Q: What does HSE give for C on Si's site near the interface of nitrided SiO2 on the polar faces of 4H-SiC (1.1 Å into the 4H-SiC from interface 2, the C face, (000-1), of 4H-SiC against nitrided SiO2, at a site bonded to 2 C + 2 N) (remark: one site in one model; one charge is only metastable; its depth differs with its charge; this method missed its lab check)?
A: The E(-2/-4) − EV in terms of the 4H-SiC valence band edge is 4.01 eV, the -2/-4 charge-transition level with respect to the 4H-SiC CBM, positive below it is -0.88 eV, the Fermi level above the amorphous SiO₂ VBM at which charge states -2 and -4 have equal formation energy is 6.29 eV, the EC − Et (-2/-4, a-SiO₂) is 1.18 eV, the E(-3/-4) − EV in terms of the 4H-SiC valence band edge is 3.89 eV and the -3/-4 charge-transition level with respect to the 4H-SiC CBM, positive below it is -0.76 eV.